DFT results

Compound, Symmetry, Case, observed, Method, Remark, Result
L-Mg2NF, -, 20 GPa, -, DFT-LDA, -, theoretical E_g^dir 2.862 eV
rock-salt BaTe, -, 0.5 GPa, -, GW (G0W0 from PBE), -, theoretical band gap E_g 2.44 eV
La2FeAlO6, I4/m, ε_biax = -1.5% in the (001) plane, -, HSE, not the ground state; without LO-TO splitting, highest Γ-point phonon frequency 769 cm-1
Ca3Ag2Si, P4/mmm, using the Ca3Ag2Ga cell parameters, -, r²SCAN, -, DOS within ~0.2 eV of E_F 0.462 states/eV per atom; isotropically averaged Drude plasma energy 5.399 eV; Drude ħω_p (ab-plane component) 5.967 eV; c-axis Drude plasma frequency 4.028 eV; direction-averaged ρλ 13.68 10⁻¹⁶ Ω m²; in-plane ρλ product 10.93 10⁻¹⁶ Ω m²
Sr2MgBN3, P4/mmm, -, -, r²SCANh, -, theoretical band gap E_g 1.53 eV
ordered CaGa0.5Al0.5, R3m, -, -, HISS, -, DOS within ~0.2 eV of E_F 0.414 states/eV per atom; avg. Fermi velocity v_F 4.740 10⁵ m/s
ordered Sn0.25Ge0.75Se, Cm, -, -, rVV10, -, incompressibility 18 GPa
CaAg4Sb2, R-3m, -, -, mBEEF, -, ΔE_f -0.36 eV/atom
AlGa3N3As, Cm, using the AlGa3N3P cell parameters, -, BEEF-vdW, -, DOS within ~0.2 eV of E_F 0.073 states/eV per atom
HfNbRuZn, I4/mmm, -, -, r²SCAN+SOC, -, volume 16.6 Å³/atom
MnP2, P6/mmm, -, -, WC, not the ground state, DOS within ~0.4 eV of E_F 0.814 states/eV per atom; highest spin magnetic moment among all atomic sites 3.597 μ_B
SrAl2Se4, P4/nbm, -, -, AM05, -, harmonic mean of the directional hole effective masses 0.731 m₀
HfNb2TaC4, Pmm2, -, -, GGA-PBEsol, -, ΔE_f -0.75 eV/atom
Mg3Ca, Fm-3m, -, -, HSEsol, -, theoretical band gap E_g 0.00 eV
BeZnGe2N4, I-4, -, -, PET-MAD-S 1.6+D3(BJ) (machine-learned potential), -, ΔE_f -0.60 eV/atom
2H-Ge, -, [0001]–[11-20] shear strain: +3%, -, rSCAN, -, energy relative to the unstrained structure 2.847 meV atom⁻¹; stress in shear 1.315 GPa
Ni3In2Se2, R-3m, at 8 GPa, -, r²SCAN, -, volume 15.8 Å³/atom
Ta2WRu, Fm-3m, -, -, HSE, -, minimum optical phonon frequency ω_min at the Γ point (imaginary modes negative) 170.9 cm-1
GaAl2P3, P3m1, ε_biax = -1.2% in the (0001) plane, -, r²SCAN, -, minimum optical phonon frequency ω_min at the Γ point (imaginary modes negative) 87.89 cm-1; average κ_L at room temperature 53.81 W m-1 K-1; in-plane (⊥ c) lattice thermal conductivity at room temperature 61.07 W m-1 K-1; c-axis component of the lattice thermal conductivity tensor at room temperature 39.28 W m-1 K-1; average lattice thermal conductivity of the isotopically pure crystal at room temperature 55.21 W m-1 K-1
Ag2ZnSiS2Te2, Fmm2, -, -, r²SCAN+SOC, -, ΔE_f -0.34 eV/atom
YLiO2, P63/mmc, -, -, GGA-PBEsol, -, ε_s 19.9
InAl2NP2, I-4m2, -, -, GGA-PBEsol, -, minimum optical phonon frequency ω_min at the Γ point (imaginary modes negative) 80.04 cm-1; average κ_L at room temperature 13.89 W m-1 K-1; in-plane (⊥ c) lattice thermal conductivity at room temperature 17.27 W m-1 K-1; average lattice thermal conductivity of the isotopically pure crystal at room temperature 13.91 W m-1 K-1
PtSe2, Fd-3m, -, "PtSe2 (1T, P-3m1): band gap = 0.62 eV (film, bilayer, scanning tunneling spectroscopy)", MS-B86bl, -, theoretical band gap E_g 1.00 eV
BeMg3SeTeS2, Cm, +1.6% uniaxial strain along [010], -, GGA-PBEsol, -, ε_s 7.9
MgZr3Ti2, P4/mmm, -, -, HSE, -, ΔE_f 0.04 eV/atom
PtNiO4, P2/m, -, -, r²SCAN+D3(BJ), -, ρ 8.203 g cm⁻³; mean distance to the closest neighbouring atom 1.903 angstrom; unit cell dimension a 4.260 angstrom; unit-cell edge length b 2.954 angstrom; unit-cell parameter c 5.113 angstrom; conventional unit cell angle β 90.52 deg
RuZr, R-3m, -, -, PET-OMAD-S (machine-learned potential), -, incompressibility 184 GPa
HgMg3SeTe3, Amm2, -, -, MACE-MPA-0 (machine-learned potential), -, G_Hill 13.48 GPa; Hill-averaged Young's modulus 36.06 GPa; maximum phonon frequency at Γ (simulation cell) 250.3 cm-1; ν_VRH 0.338; polycrystalline longitudinal sound velocity 3.453 km/s; v_t (polycrystal) 1.710 km/s
La2PtZn, Amm2, -, -, HSE, -, DOS within ~0.2 eV of E_F 0.728 states/eV per atom; avg. Fermi velocity v_F 3.157 10⁵ m/s; G_Hill 13.52 GPa; Hill-averaged Young's modulus 37.20 GPa; ν_VRH 0.376; polycrystalline longitudinal sound velocity 2.859 km/s
RuPt, Pm-3m, -, -, CHGNet 0.3.0 (machine-learned potential), -, volume 15.0 Å³/atom
MgNb2Ni3, P4/mmm, -, -, DFT-LDA, -, DOS within ~0.2 eV of E_F 0.711 states/eV per atom
PdInSn, Ima2, -, -, r²SCAN, without LO-TO splitting, highest Γ-point phonon frequency 195 cm-1